Task: estimate the HSE06-D3(BJ)//r2SCAN+rVV10 result for the reaction Al(acac)* + F* + Hacac(g) → Al(acac)2* + HF(g) at a top Al atom (originally bonded to 2 O and 2 F) on F-covered amorphous Al₂O₃ (7.2 F atoms/nm²) (1.11 nm² cell) (remark: not checked against measurements; crowded by its periodic images; one patch of a glass that a learned potential made; the surface is metastable, as it has a lower form).
Answer: reaction energy of the ligand's uptake -0.16 eV

Q: What does HSE06-D3(BJ)//r2SCAN+rVV10 give for the reaction Ga* + pyridine(g) → Ga(py)* (py = pyridine) at a top Ga atom (originally bonded to 3 F and 2 O) on fluorinated β-Ga2O3(010), with 11.6 F per nm² (1.37 nm² cell) (remark: not checked against measurements; the surface is metastable, as it has a lower form)?
A: The reaction energy of the ligand's uptake is -2.08 eV.

Q: What does ωB97M-V//r2SCAN+rVV10 give for the reaction Zr(acac)3* + F* + Sn(acac)2(g) → Zr(acac)4* + SnF(acac)(g) at a top Zr atom (originally bonded to 6 F) on β-ZrF₄(100) surface (1.54 nm² cell) (remark: not checked against measurements; a state may be metastable; crowded by its periodic images)?
A: The reaction energy of the ligand's uptake is 0.49 eV.

Q: What does rev-vdW-DF2//r2SCAN+rVV10 give for the reaction AlCl2* + F* + HCl(g) → AlCl3* + HF(g) at a top Al atom (originally bonded to 5 F) on amorphous AlF3 (1.39 nm² cell) (remark: not checked against measurements; a state may be metastable; one site of one small amorphous model)?
A: The reaction energy of the ligand's uptake is 0.86 eV.

Task: estimate the RPBE//r2SCAN+rVV10 result for the reaction Hf(CH3)* + F* + CH4(g) → Hf(CH3)2* + HF(g) at a top Hf atom (originally bonded to 6 F) on amorphous HfF4 (1.39 nm² cell) (remark: not checked against measurements; one site of one small amorphous model).
Answer: reaction energy of the ligand's uptake 2.26 eV

Q: What does r2SCAN+rVV10 give for the reaction HfI3* + Cl* + HI(g) → HfI4* + HCl(g) at a top Hf atom (originally bonded to 4 O and 3 Cl) on Cl-terminated m-HfO₂(-111) (9.2 Cl nm⁻²) (1.31 nm² cell) (remark: not checked against measurements; includes the strain of a crowded layer; may include a rearrangement of the surface)?
A: The reaction energy of the ligand's uptake is 0.13 eV.

Task: estimate the rev-vdW-DF2//r2SCAN+rVV10 result for the reaction Zr* + F* + H(Me2amd)(g) → Zr(Me2amd)* + HF(g) (Me2amd = N,N'-dimethylacetamidinate) at a top Zr atom (originally bonded to 6 F) on β-ZrF₄(-111) surface (1.80 nm² cell) (remark: not checked against measurements).
Answer: reaction energy of the ligand's uptake -0.09 eV

Task: estimate the HSE06-D3(BJ)//r2SCAN+rVV10 result for the reaction In(CF3COO)2* + CF3COOH(g) → In(CF3COO)3* + H* (on O) at a top In atom (originally bonded to 5 O) on clean In₂O₃(111) slab with the bixbyite structure (1.78 nm² cell) (remark: not checked against measurements; a state may be metastable).
Answer: reaction energy of the ligand's uptake -1.71 eV

Q: What does ωB97M-V//r2SCAN+rVV10 give for the reaction ZnH* + F* + SiH4(g) → ZnH2* + SiH3F(g) at a top Zn atom (originally bonded to 4 F and 1 O) on fluorinated ZnO(10-10) in the wurtzite structure, 11.9×10¹⁴ F/cm² (1.34 nm² cell) (remark: not checked against measurements; a state may be metastable; the surface is metastable, as it has a lower form)?
A: The reaction energy of the ligand's uptake is -0.43 eV.